Simulation summary

Within r²SCAN+rVV10, BiIn2AlS6 (space group C2/c) is found to have an electron DOS mass mde of 0.70 m0, a Nc at 300 K of 1.5e+19 per cm³, a ΔE to next CB of 0.71 eV, a hole effective mass of 1.2 m0, a density-of-states mass md* for holes of 1.9 m0 and an effective density of states in the valence band at 300 K of 6.7e+19 per cm³.